Simulation summary

Task: estimate the r2SCAN result for the Ga$_{5}$AlN$_{3}$Sb$_{3}$ (010) surface (space group Cm, No. 8) (16.7 Å thick).
Answer: surface energy 0.3 J m-2

Task: estimate the AM05 result for the (100) surface of Co2Ni3Al2 (space group C2/m) (7.5 Å film).
Answer: electronic density of states near the Fermi level (within about 0.2 eV) 1.149 states/eV per atom, spin polarization near the Fermi level -52.32 % and largest atomic spin magnetic moment 1.522 μ_B

Q: What does r2SCAN-L give for the Pd$_{3}$Se (110) surface (space group Cmcm, No. 63) (13.6 Å thick)?
A: The work function is 4.8 eV.

Q: What does PBEsol give for Ba$_{3}$Hf$_{3}$As$_{5}$P (space group Cm, No. 8)?
A: The bulk elastic modulus is 71 GPa.

Q: What does MACE-MPA-0 (machine-learned potential) give for EuOBr (space group P4/nmm, No. 129)?
A: The formation energy from the elements is -2.5 eV/atom.

Task: estimate the rev-vdW-DF2 result for HfCl$_{4}$ (space group P2/c, No. 13) (remark: doubtful).
Answer: orientationally averaged effective hole mass (harmonic average) 1.612 mₑ

Q: What does PBEsol give for NbW2Mo (space group Immm)?
A: The electronic density of states near the Fermi level (within about 0.2 eV) is 0.429 states/eV per atom, the avg. Fermi velocity v$_{F}$ is 7.652 10⁵ m/s, the Hill-averaged shear modulus G$_{H}$ is 124.3 GPa, the Young's modulus E in the Hill approximation is 324.3 GPa, the Poisson's ratio (Voigt–Reuss–Hill average) is 0.305 and the longitudinal sound speed in the polycrystalline material is 5.532 km s⁻¹.

Task: estimate the PBEsol result for a (001) film of Rh4Pd (about 14 Å thick ({110} on the underlying cubic axes)).
Answer: work function 4.9 eV

Task: estimate the SOGGA result for Al at the Pt position ($\mathrm{Al_{Pt}}$) (site 3 of 4) in WPt$_{9}$In$_{2}$ (space group P4/mmm, No. 123) (1 out of 18).
Answer: electronic density of states near the Fermi level (within about 0.4 eV) 0.534 states/eV per atom

Q: What does rev-vdW-DF2 give for neutral interstitial O ($\mathrm{O_{i}}$) in LaGeI (space group P-3m1, No. 164) (periodic cell with 24 atoms)?
A: The electronic density of states near the Fermi level (within about 0.4 eV) is 0.271 states/eV per atom.

Task: estimate the EAM (force field) result for the Pd$_{7}$Ag$_{6}$ (10-11) surface (space group R-3m, No. 166) (8.8 Å thick).
Answer: surface energy 1.2 J m-2

Task: estimate the HSE06 result for a neutral In-site vacancy ($\mathrm{V_{In}}$) (site 2 of 3) in In$_{6}$GaP$_{7}$ (space group P1, No. 1) (periodic cell with 28 atoms).
Answer: computed largest energy gap near the Fermi level 0.415 eV, computed ε(lowest unoccupied) − ε(highest occupied) 0.185 eV and largest atomic spin magnetic moment 0.485 μ_B

Q: What does PBEsol give for Y at the W position ($\mathrm{Y_{W}}$) (6-fold site) in La$_{2}$W$_{2}$O$_{9}$ (space group P-1, No. 2) (1 out of 4)?
A: The total magnetic moment per cell is 3 μ_B and the largest atomic spin magnetic moment is 0.542 μ_B.

Task: estimate the HISS result for the CoCu$_{3}$Al$_{6}$ (11-20) surface (space group P3m1, No. 156) (4.1 Å thick) (remark: doubtful: it includes the strain energy of another functional's geometry).
Answer: surface energy 1.5 J m-2

Q: What does HSE06 give for chalcopyrite AgAlS$_{2}$ (space group I-42d, No. 122)?
A: The unit cell dimension a is 5.742 Å and the c is 10.39 Å.
Experimentally, AgAlS2 (I-42d) has a = 5.69 Å (chalcopyrite, X-ray diffraction).

Task: estimate the PBEsol result for scheelite-type BaWO$_{4}$.
Answer: cell volume per atom 16 Å³ per atom

Task: estimate the r2SCAN result for In at the Pd position ($\mathrm{In_{Pd}}$) (site 2 of 4) in Y$_{2}$Pd$_{9}$Te (space group P4/mmm, No. 123) (1 out of 36).
Answer: electronic density of states near the Fermi level (within about 0.4 eV) 0.418 states/eV per atom

Q: What does r2SCAN give for a neutral Al-site vacancy ($\mathrm{V_{Al}}$) (site 1 of 4) in ordered AlP$_{0.25}$As$_{0.75}$ (space group R3m, No. 160) (periodic cell with 32 atoms) (remark: doubtful)?
A: The max. displacement of host atoms is 0.172 Å.

Task: estimate the r2SCAN result for neutral interstitial He ($\mathrm{He_{i}}$) in LaBSiO$_{5}$ (space group P3$_{1}$, No. 144) (24-atom supercell, elemental reference states).
Answer: formation enthalpy 1.0 eV

Q: What does PBEsol give for a sheet of Mo$_{2}$S$_{2}$SeTe (remark: doubtful)?
A: The E$_{vac}$ − E$_{CBM}$ is 3.7 eV.

Task: estimate the r2SCAN+rVV10 result for the (10-10) surface of Rh2NiZn3 (space group P-3m1) (7.2 Å film).
Answer: electronic density of states near the Fermi level (within about 0.2 eV) 0.816 states/eV per atom

Task: estimate the PBEsol result for the Ca$_{2}$Pt$_{2}$Sn (100) surface (space group Immm, No. 71) (8.9 Å thick).
Answer: work function 3.8 eV

Q: What does r2SCAN give for Fe$_{13}$Ge$_{3}$ (space group Pm-3m, No. 221)?
A: The electronic density of states near the Fermi level (within about 0.4 eV) is 0.643 states/eV per atom, the spin polarization near the Fermi level is -43.52 % and the largest atomic spin magnetic moment is 2.873 μ_B.

Q: What does PBEsol give for a neutral vanadium-site vacancy ($\mathrm{v_{V}}$) in Nb$_{2}$VMo (space group F-43m, No. 216) (32-atom supercell, elemental reference states)?
A: The formation enthalpy is 3.1 eV.